Formula & System & Method & Remark & Result \\
\hline
Si & substitutional iron (Fe_Si), charge 0, spin 2, about Cs symmetry, nucleus: Fe with 4 Si at 2.39 to 2.44 Å, part of the defect and with the most spin & r2SCAN on HSE06 geometries & - & spin density integrated over the atom's Voronoi cell 3.382 electrons \\
P42/nmc tetragonal HfO₂, Sr on 3.12% of cation sites, compensating O vacancies on 1.56% of O sites & film constrained in plane to the (111) net of the polar phase, biaxially strained by +1%, own lowest-energy orientation, alloy modeled by one Hf₃₁SrO₆₃ SQS & r2SCAN+rVV10 & not checked against measurements; the tetragonal cell is distorted, and is tetragonal only on average & calculated energy band gap (counting any defect levels) 4.78 eV \\